Simulation summary

[r2SCAN+rVV10] AgBO2 (001) in #15, 3.8 Å thin film: computed direct band gap = 3.327 eV
[PBEsol] Nb2CaO6 (010) in #12, 7.6 Å thin film: VBM depth below vacuum = 6.64 eV